First-principles data

Formula	Space group	Theory	Shear elastic modulus [GPa]	Tensile modulus [GPa]
MgSnP$_2$	Pna2$_1$	r2SCAN meta-GGA	29	75
TiTaMo$_2$	Fm$\bar{3}$m	r2SCAN meta-GGA	42	118
YPaAs$_2$	R$\bar{3}$m	r2SCAN meta-GGA	56	140
AgMgPS$_4$	Pna2$_1$	r2SCAN+rVV10	17	45
NbAlSb	P4/nmm	r2SCAN meta-GGA	71	178
Rb$_2$GeCl$_4$	Pnma	r2SCAN+rVV10	8	21
HfGe$_8$Si$_3$Se$_{24}$	P1	r2SCAN+rVV10	13	33
TbGa$_3$	Pm$\bar{3}$m	r2SCAN meta-GGA	41	104
Li2CoO3	C2/m	r2SCAN+U	91	221
BaAu$_4$In$_4$	P4$_2$/nmc	r2SCAN meta-GGA	13	37
Gd$_6$Al$_9$SiO$_{23}$N	C2	r2SCAN meta-GGA	109	274
Ti$_3$In$_2$Pb	Pmma	r2SCAN meta-GGA	47	120